First-principles data

Ge3 Se4 (C2/m)
functional: DFT-PBEsol
formation energy: -0.2 eV/atom

Co2Ir6Ni (Fmmm)
functional: DFT-PBEsol
density of states within about 0.2 eV of the Fermi level: 1.126 states/eV per atom
spin polarisation near the Fermi level: -3.61 %
largest spin moment on one atom: 1.190 μB

As2 Ga5 N1 Sb2 (R3m)
functional: DFT-r2SCAN
density of states within about 0.2 eV of the Fermi level: 0.116 states/eV per atom

YLuCu2Si2 (P-6m2)
functional: PET-OMat-S (machine-learned potential)
bulk modulus: 95 GPa

C18H14O2Se2 (P-1), at 1 GPa
functional: r2SCAN+D3(BJ)
lowest optical phonon at the zone centre (negative if imaginary): 49.78 cm⁻¹

Na3Tl3Ga2N6 (P-6)
functional: SevenNet-l3i5 (machine-learned potential)
volume: 16 Å³/atom

Ag1 Al1 O8 S1 Se1 (C2/m), C2/m chemical order, 100% hetero-pairs
functional: M06-SX
computed band gap: 5.0 eV

Pb3CdTe4 (R-3m)
functional: DFT-HSE06
computed smallest direct gap: 1.195 eV
hole mass (harmonic mean over directions): 0.242 m_e

PdCoO2 delafossite
functional: DFT-PBEsol
density of states within about 0.2 eV of the Fermi level: 0.169 states/eV per atom
mean Fermi velocity: 5.071 10⁵ m/s

Hf1 Li4 Na4 O8 Ti1 (P-1)
functional: DFT-PBEsol
remark: doubtful
hole mass (harmonic mean over directions): 1.292 m_e

Al1 Cu2 Pd1 (P4/mmm)
functional: DFT-PBEsol
volume: 13 Å³/atom

C1 Ir1 Mg1 Ni1 Ru1 (Pmmm)
functional: DFT-r2SCAN
density: 10.38 g/cm³
mean distance to the nearest neighbour: 2.123 Å
lattice constant a: 3.797 Å
lattice constant b: 4.041 Å
lattice constant c: 4.048 Å
mean distance from the Ni site to its 2 nearest neighbours: 1.899 Å

Ba1 O3 Sb1 (C2/m)
functional: rSCAN
volume: 15 Å³/atom

B2 O9 S2 (C2)
functional: r2SCAN+D3(BJ)
hole mass (harmonic mean over directions): 2.574 m_e

silver(I) fluoride, two-dimensional (2D) nanosheet, isotropic in-plane strain of +1%
functional: DFT-PBEsol
work function: 7.2 eV

Pt2Mo-type VNi2
functional: r2SCAN+rVV10
density of states within about 0.2 eV of the Fermi level: 0.808 states/eV per atom
mean Fermi velocity: 3.658 10⁵ m/s

La1 O1 Te1 (Cmce), (001) in-plane biaxial strain of +1.5%
functional: DFT-r2SCAN
volume: 24 Å³/atom

Pd1 Ti5 (P4/mmm), +1.6% uniaxial strain parallel to [001]
functional: DFT-PBEsol
volume: 16 Å³/atom

Ni3 Ru1 Y4 (I4/mmm), (001) in-plane biaxial strain of -0.75%
functional: DFT-r2SCAN
strain normal to the (001) plane: 0.660 %

Br5 S1 Ta1 Tl2 (I4mm)
functional: DFT-HSE06
mean electron effective mass: 1.13 m_e

TlSbTe2 (R-3m)
functional: DFT-HSE06
computed band gap: 0.4 eV

Na5FCl4 (I4/mmm)
functional: DFT-r2SCAN
formation energy: -2.1 eV/atom

Ga2 In1 Se2 Te1, two-dimensional (2D) nanosheet, uniaxial strain of +1% in the sheet plane, transverse to the shortest primitive vector
functional: SCAN
remark: doubtful
electron affinity: 4.0 eV

Ge2 Se1 Te1, two-dimensional (2D) nanosheet, +3% uniaxial strain along the shortest lattice vector
functional: DFT-PBEsol
hole mass (harmonic mean over directions): 0.101 m_e
energy relative to the unstrained cell: 4.646 meV/atom
uniaxial stress, positive in tension: 1.190 N/m

As2 Mg6 Mn1 (P-62m), P-62m chemical order, 42% hetero-pairs
functional: DFT-r2SCAN
remark: not the ground state
density of states within about 0.4 eV of the Fermi level: 0.335 states/eV per atom
spin polarisation near the Fermi level: -10.26 %
largest spin moment on one atom: 3.975 μB
energy relative to the P-62m order with 50% unlike pairs: 25.57 meV/atom

Ga4 Pd1 Ru3 (R-3m)
functional: DFT-r2SCAN
density of states within about 0.2 eV of the Fermi level: 0.283 states/eV per atom

Al1 B4 P5 (Imm2)
functional: DFT-PBEsol
formation energy: -0.3 eV/atom

Cs2KVCl6 (Fm-3m)
functional: MACE-MPA-0 (machine-learned potential)
shear modulus (Hill average): 7.50 GPa
Young's modulus (Hill average): 19.12 GPa
elastic constant C11: 31.26 GPa
elastic constant C12: 5.65 GPa
elastic constant C44: 5.16 GPa
Poisson's ratio (Hill average): 0.275

Ni2 Pd1 Zn1 (P4/mmm), in the PdNi2Al lattice
functional: LDA (VWN)
net magnetic moment: 0.2 μB/atom

NbV2CrN4 (Cmmm)
functional: MS-B86bl
computed band gap: 0.0 eV

As2 Ba1 Ge1 O8 (C2/m), (001) in-plane biaxial strain of +1.6%, no out-of-plane cell relaxation
functional: DFT-HSE06
computed band gap: 4.8 eV

As4 Ga7 P1 Sb2 (R3m)
functional: PET-MAD-S 1.6 (machine-learned potential)
elastic constant C44: 34.21 GPa
Poisson's ratio (Hill average): 0.240
Vickers hardness (empirical estimate): 5.720 GPa
longitudinal speed of sound in a polycrystal: 4.607 km/s
transverse speed of sound in a polycrystal: 2.693 km/s
elastic Debye temperature: 307.7 K